DFT (r2SCAN) gives ordered AuInTe0.5S1.5 (C2) a mean atomic volume of 26.9 Å³ per atom.

DFT (r2SCAN) predicts that CaLaGa3O7(311) surface (Cmm2) has a surface energy per unit area of 1.14 J/m2.

r²SCAN+rVV10 predicts that Ga4SnSb2Te (I-4) has a shear modulus μ of 31 GPa and a Young's modulus of 76 GPa.

hybrid DFT (HSE06) predicts that CuIn3Sb2Te2 (Cmm2) has a calculated VBM–CBM gap of 0.57 eV.